Computed values

PBEsol gives HfNb$_4$SnC$_4$ (R3m, No. 160) a volume of 13 Å³ per atom.
HSE06 predicts that LuAgCdSe$_3$ (Imm2, No. 44) has a computed least direct gap of 1.61 eV.
r2SCAN gives FeOsIr4 (P4/mmm) a computed band gap of 0.0 eV.
r2SCAN+rVV10 gives MgAl$_2$GeAs$_4$ (I-42m, No. 121) a density of 3.98 g/cm³ and a cohesive energy of 3.67 eV/atom.
HSE06 gives Be$_2$P$_2$Se$_6$ (R-3, No. 148) a computed band gap of 2.2 eV.
r2SCAN gives Zr$_3$V$_3$Ga$_8$ (Immm, No. 71) a density of 7.06 g/cm³, an energy above competing phases of 85 meV/atom, a cohesive energy of 4.28 eV/atom and a states at Fermi level of 0.37 per eV per atom.
r2SCAN+U, averaged at 300 K predicts that Li$_3$MnBr$_5$ (P1, No. 1) has a mean hole mass of 2.56 mₑ.
r2SCAN predicts that mercury(II) hexafluorosilicate (HgSiF$_6$) (R-3, No. 148) (remark: without LO-TO splitting) has a highest zone-center phonon frequency of 697 cm⁻¹.